Calculated properties

optB88-vdW//rev-vdW-DF2 run on reaction Rh(CH3CH(CH2)CH3)(CO)2* → Rh(CH3C(CH2)CH3)(CO)2* + H* on Al/Rh-terminated RhAl(110) (remark: this method puts whole depositions too far uphill) finished: reaction energy (each species adsorbed separately) = -0.75 eV
transition-state theory on rev-vdW-DF2//r²SCAN+rVV10 (no better than guessing on published processes) run on clean Ru(0001) compared with amorphous SiO2 with an OH density of 4.1 nm⁻², initial uptake of (1-ethyl-1,4-cyclohexadiene)(ethylbenzene)ruthenium after the inhibitor (dimethylamino)trimethylsilane (100 Pa; a full layer wherever it stays), precursor pressure of 10 Pa (remark: this method missed its lab check on sticking probabilities; first steps on ideal surfaces, not a film's selectivity; one patch of a glass that a learned potential made; the limits are for a further step that takes 1 s or no time; the reference surface relaxed to a lower form; the slab has a lower form; this approach missed its lab check on selectivity; uptake on Ru(0001) is rough; uptake on SiO2 is rough) finished: lower limit of log10 of the uptake rate on Ru(0001) over that on SiO2 (150 °C) = 14.7, lower limit of log10 of the uptake rate on Ru(0001) over that on SiO2 (250 °C) = 12.3, upper limit of log10 of the uptake rate on Ru(0001) over that on SiO2 (150 °C) = 19.0, upper limit of log10 of the uptake rate on Ru(0001) over that on SiO2 (250 °C) = 15.7
binary-encounter-Bethe (BEB) theory on Hartree-Fock orbitals with an ωB97M-V threshold run on gaseous W(NH3), name: amminetungsten (remark: not checked against measurements; Hartree-Fock's electronic state may differ from DFT's) finished: total electron-impact ionization cross section at 8 eV = 1.03 Å², total electron-impact ionization cross section at 10 eV = 2.55 Å², total electron-impact ionization cross section at 12 eV = 4.00 Å², total electron-impact ionization cross section at 15 eV = 5.63 Å², total electron-impact ionization cross section at 20 eV = 7.47 Å², total electron-impact ionization cross section at 30 eV = 9.55 Å²
rev-vdW-DF2 run on CH3C(O)CHCCH2* on ScSi(010) (Sc/Si termination, cell with c < a < b) (remark: the program warned about an electronic state) finished: shortest bond from adsorbate C to surface Sc = 2.32 Å, shortest bond from adsorbate H to surface Sc = 2.14 Å, shortest bond from adsorbate O to surface Sc = 2.01 Å, longest C-C bond length within the adsorbate = 1.51 Å, C-O bond length within the adsorbate = 1.32 Å
transition-state theory on HSE06-D3(BJ)//r²SCAN+rVV10 run on fluorinated β-phase Ga2O3(010) with 11.6 F per square nanometre, ligand transfer F* + AlCl(CH3)2 → CH3* + AlFCl(CH3), which hands CH3 to a top Ga atom (originally bonded to 3 F and 2 O; already with 1 CH3 in place of as many F), cell area 1.37 nm² (remark: r2SCAN+rVV10 missed its lab check on barriers; a higher saddle may lie on the way; a lower path may exist; the barrier may be largely the molecule's release from another site; the surface is metastable, as it has a lower form) finished: log10 of the rate constant of crossing the barrier in s⁻¹ (from the adsorbed state, 150 °C) = -10.1, log10 of the rate constant of crossing the barrier in s⁻¹ (from the adsorbed state, 250 °C) = -5.9, log10 of the rate constant of crossing the barrier in s⁻¹ (from the adsorbed state, 350 °C) = -3.0
ωB97M-V//ωB97X-D3(BJ) run on gaseous IrOBr, name: bromooxoiridium (remark: not checked against measurements; a ground state's spin is unsure) finished: adiabatic electron affinity = 2.73 eV
HSE06 run on InGaZnO4 (space group P2/m), Sn at the Ga position adjacent to a Ga vacancy defect, Ga and Zn ordered in rows, charge -1, spin 1/2, about C1 symmetry, nucleus: Zn with 4 O at 1.96 to 1.99 Å, 1.99 Å from the atom with the most spin (remark: this charge is never the stable one; the isotropic part lacks core polarization) finished: isotropic ⁶⁷Zn hyperfine coupling a = -16.0 MHz, axial ⁶⁷Zn hyperfine coupling b (A∥ = a + 2b) = -1.29 MHz
ωB97M-V without VV10//ωB97X-D3(BJ) run on gaseous TaH2Cl3, name: trichlorodihydridotantalum finished: dipole moment = 0.41 D
r²SCAN-D4//ωB97X-D3(BJ) run on reaction AuCl(PF3)(g) + e⁻ → AuCl⁻(g) + PF3(g) (remark: not checked against measurements) finished: thermochemical threshold energy at 0 K = 0.37 eV
B2GP-PLYP-D3(BJ)//ωB97X-D3(BJ) run on gaseous MoO2Cl(NEtMe), name: chloro(ethylmethylamido)dioxomolybdenum (remark: not checked against measurements) finished: vertical ionization energy = 9.44 eV, vertical electron affinity = 0.27 eV, adiabatic electron affinity = 1.35 eV, anion vertical detachment energy = 2.14 eV
r²SCAN+rVV10 run on α-cristobalite SiO2(101) with 4.9 Q³ silanols/nm², Mo atom (in CHCl3MoO2; bonded to 2 O and 3 Cl, and to O of the surface) of the adsorbed product of the step O-MoCl4* + HCOOH → O-MoCl3(O2CH)* + HCl (earlier: MoCl5 binds at O-H and loses Cl as HCl), at a coverage of 0.61/nm² (remark: the product may have lower forms) finished: shortest bond length Mo-O = 2.09 Å, longest bond length Mo-O = 2.22 Å, shortest bond length Mo-Cl = 2.26 Å, longest bond length Mo-Cl = 2.38 Å, bond length Mo-O (to the surface) = 1.79 Å, height above the adsorbate-free surface's top heavy atom = 1.4 Å
r²SCAN + Boltzmann transport with electron-phonon scattering run on Cu3Au-type Pt3In (remark: this method missed its lab check) finished: phonon-limited resistivity at 295 K = 21.4 μΩ cm, electron mean free path at 295 K, as ρλ over the phonon-limited resistivity = 4.54 nm
r²SCAN+rVV10 run on pristine W(110), reaction C4H10N* → C4H8 + NH2* at a full inhibitor layer of butylamine (bound by BuNH2 → C4H10N* + ½ H2; 6.1 per nm²), supercell area of 1.48 nm² finished: length of the new H-N bond in the product = 1.03 Å
scalar-relativistic MP2 run on isolated neutral P–Cs atom pair, lowest electronic state found, unrestricted calculation (remark: unlike r2SCAN's) finished: net number of unpaired spins (0.6 Å apart) = 4, net number of unpaired spins (1 Å apart) = 0.00, net number of unpaired spins (2.4 Å apart) = 0.00
ωB97M-V/C-PCM//B3LYP-D4 run on conversion of CH3C(O)OOH and SiH3(GeH3) to CH3COOH and SiH3(OGeH3) in an aqueous medium, 1 molar in pure water, molecules treated as undissociated, explicit solvent omitted (remark: checked against only a few measurements) finished: Gibbs energy of reaction at 25 °C = -425.8 kJ/mol
r²SCAN run on amorphous In-Ga-O with In:Ga = 1:5, metal with a share of the trapped electrons at an O vacancy (charge 0) (remark: such values missed their lab check, which had only other elements; a learned potential made the glass) finished: size of the quadrupole coupling C_Q of ¹¹⁵In (mean over 4 sites where that is In) = 230 MHz, size of the quadrupole coupling C_Q of ¹¹⁵In (lowest of 4 sites where that is In) = 185 MHz, size of the quadrupole coupling C_Q of ¹¹⁵In (highest of 4 sites where that is In) = 259 MHz, scatter (1σ) of the size of the quadrupole coupling C_Q of ¹¹⁵In (over 4 sites where that is In) = 33 MHz
ωB97M-V//ωB97X-D3(BJ) run on gaseous GeClI3, name: chlorotriiodogermane finished: vertical ionization energy = 9.71 eV
HSE06-D3(BJ)//r²SCAN+rVV10 run on H-capped silicon (100)-(2×1) surface, one H on each atom of the dimers, reaction hexyne → C6H10* (in which the surface's Si-Si bond parts; hexyne = 3-hexyne), supercell area of 1.18 nm² (remark: not checked against measurements) finished: reaction energy (from the separated reactants to the adsorbed products) = -1.97 eV
r²SCAN+rVV10 run on hydroxylated m-ZrO2(-111) with 4.5 × 10¹⁴ bridging OH/cm², H2 adsorbed on a full inhibitor layer of aniline (bound by aniline + OH* → C6H6N* + H2O; 2.3 per nm²), supercell area of 1.33 nm² (remark: this method missed its lab check on layers' densities and losses) finished: molecular adsorption energy (negative if bound) = -0.08 eV
r²SCAN run on symmetric Σ13(320) grain boundary in FCC Al with tilt axis [001] (remark: this method missed its lab check) finished: grain boundary energy = 0.577 J/m², excess volume per area = 0.45 Å
DD-RSH-CAM run on zircon (ZrSiO4), Mg at the Zr position finished: transition level above valence band (0/-2) = 2.22 eV, transition level below conduction band (0/-2) = 5.75 eV
HSE06 run on zinc-blende GaP, Sb at the Ga position finished: transition level above valence band (+2/+1) = 1.04 eV, transition level below conduction band (+2/+1) = 1.22 eV, transition level above valence band (+1/0) = 1.35 eV, transition level below conduction band (+1/0) = 0.91 eV
r²SCAN+rVV10 run on one Ru atom on free-standing pristine monolayer 1T-PtSe2 (remark: not checked against measurements; may not be converged) finished: barrier to pass through the sheet from its deepest site = 1.25 eV
HSE06 run on cubic Sc2O3 (space group Ia-3), interstitial Al finished: distance from the Al atom to its nearest neighbour, O (charge +3) = 1.72 Å, distance from the Al atom to its nearest neighbour, O (charge +1) = 1.80 Å, distance from the Al atom to its nearest neighbour, O (charge 0) = 1.81 Å